According to r2SCAN+rVV10, an unsupported (011) nanosheet comprising 16 cationic layers of orthorhombic Pca21-ZrO2 (bulk polarization along c, pristine surfaces, named by the polarization of the unrelaxed slab) (remark: not checked against measurements; the film left that phase as it relaxed, and what it became depends on the search) has a d_1,2 (cation layers numbered from the P+ surface) of 1.141 angstrom, a d_2,3 (cation layers numbered from the P+ surface) of 2.489 angstrom, a d_3,4 (cation layers numbered from the P+ surface) of 1.314 angstrom, a d_4,5 (cation layers numbered from the P+ surface) of 2.334 angstrom, a d_5,6 (cation layers numbered from the P+ surface) of 1.388 angstrom and a d_6,7 (cation layers numbered from the P+ surface) of 2.269 angstrom.
According to transition-state theory on rev-vdW-DF2//r2SCAN+rVV10, the reaction O-H* + MoCl5 → O-MoCl4* + HCl at a full inhibitor layer of hexanethiol (bound by HexSH + OH* → C6H13S* + H2O; 4.5 per nm²) on amorphous Al2O3 with 7.2 OH per nm² (1.11 nm² cell, gas at 10 Pa) (remark: not checked against measurements; from a constrained structure, not a true saddle; one patch of a glass that a learned potential made; the slab has a lower form; with estimated vibrations) has a lg(r_net / s⁻¹) per site, competing pathways excluded, T = 250 °C of -19.7, a lg(r_net / s⁻¹) per site, competing pathways excluded, T = 400 °C of -15.8 and a lg(r_net / s⁻¹) per site, competing pathways excluded, T = 550 °C of -13.4.
According to r2SCAN+rVV10, a surface Hf atom (bonded to 4 F and 4 O; 2.3 Å below the adsorbate-free surface's top heavy atom) beside intact adsorbed MoO2Cl2 on surface-fluorinated (-111)-oriented monoclinic HfO2 (fluorine areal density 18.3 nm⁻²) (surface coverage 0.76 nm⁻²) (remark: the surface is metastable, as it has a lower form; a bond of the surface opens) has a smallest bond length d(Hf–F) of 1.98 angstrom, a largest bonded Hf–F distance of 2.21 angstrom, a smallest bond length d(Hf–O) of 2.07 angstrom and a largest bonded Hf–O distance of 2.35 angstrom.
According to CCSD(T)//ωB97X-D3(BJ), gaseous SiH(NH2)2 (name: diamidohydridosilicon) (remark: not checked against measurements) has an IE_v of 7.23 eV, an adiabatic ionization potential of 5.84 eV, a VEA of 0.14 eV, an adiabatic electron affinity EA_ad of 0.84 eV and a vertical photodetachment energy of the anion of 1.72 eV.
At the r2SCAN meta-GGA level, the asymmetric 48.2° grain boundary (5 -7 1)/(-1 -1 1) (Σ15) in fluorite NiSi2 shows an excess volume per area, ΔV/A of 0.40 angstrom, a closest Si-Si approach of 2.32 angstrom, a shortest Si–Ni interatomic distance of 2.25 angstrom and a closest Ni-Ni approach of 2.66 angstrom.
According to ωB97M-V//ωB97X-D3(BJ), the gas-phase dissociation SnCl2(NEtMe)⁻ → SnCl2⁻ + NEtMe (remark: not checked against measurements) has a ΔE of dissociation at 0 K of 2.52 eV.
According to rev-vdW-DF2, Ir(211) with adsorbed CH has a d(C_ads–Ir_surf), shortest of 2.00 angstrom and a C–H bond length in the adsorbate of 1.10 angstrom.
At the r2SCAN ΔSCF on r2SCAN+rVV10 geometries level, a C atom (bonded to O and 2 C, and to N of the surface) of intact adsorbed hexafluoroacetylacetone (enol) on β-Si3N4(0001) slab terminated by 6.0 NH2 and 6.0 NH per square nanometer of surface (surface coverage 0.67 nm⁻²) (remark: not checked against measurements; at best metastable, as a reacted form is lower) shows a XPS chemical shift of C 1s referenced to C bound to O and 2 C in gaseous Hhfac, with bond lengths to heavy atoms of 1.31, 1.36 and 1.52 Å of -2.31 eV, an initial-state part of the C 1s shift (relative to C bonded to O and 2 C in gaseous Hhfac, 1.31, 1.36 and 1.52 Å from its heavy neighbours) of -1.40 eV and a final-state (screening) part of the C 1s shift (relative to C bonded to O and 2 C in gaseous Hhfac, 1.31, 1.36 and 1.52 Å from its heavy neighbours) of -0.91 eV.
According to ωB97M-V//r2SCAN+rVV10, adsorbed H2S on a hydroxylated wurtzite ZnO(10-10) slab with 3.0 terminal OH, 3.0 bridging OH and 3.0 H2O per square nanometre (coverage 0.75 per nm², reacted: split into SH (on Zn) and H (on O), 1 S-H bond opened) (remark: not checked against measurements; other products may be lower) has an adsorption energy of the reacted state relative to the gas-phase molecule (negative if exothermic) of -0.61 eV.
At the r2SCAN meta-GGA level, a Ga atom (bonded to 5 O; to 6 O without the defect; 2.13 Å from the defect) at an O vacancy (charge +2; the missing O was bonded to 3 In and 1 Ga; nearest metals Ga at 2.1 Å, In at 2.3 Å, In at 2.4 Å, In at 2.8 Å and Zn at 2.9 Å) in amorphous In-Ga-Zn oxide (In:Ga:Zn = 3:2:1) (remark: not checked against measurements; a learned potential made the glass; includes a lasting rearrangement of the glass; without the cell's charged background, about 0.2 eV higher per unit of positive charge; with the core hole its sign may differ) shows an initial-state Ga 1s core-level binding energy shift relative to the Ga average in the defect-free film of -0.25 eV and a Ga 1s binding energy shift in the initial-state approximation, relative to the same atom without the defect of 0.02 eV.
At the r2SCAN meta-GGA level, interstitial Al in Os2Al3 in I4/mmm (remark: not checked against measurements; uses lower magnetic states in which it wasn't relaxed) shows a defect formation energy (effective), E_f^eff, for the on-stoichiometry crystal at 300 °C of 5.25 eV.
At the RPBE + dilute-defect thermodynamics level, Si on the Ni site in Ni3Si in Pm-3m (remark: not checked against measurements; uses lower magnetic states in which it wasn't relaxed) shows an apparent defect formation energy at 300 °C, stoichiometric composition of 1.03 eV, an Arrhenius formation energy at 300 °C in Ni-rich material (0.2 at.% excess Ni) of 2.06 eV and an Arrhenius formation energy at 300 °C in Si-rich material (0.2 at.% excess Si) of 0.00 eV.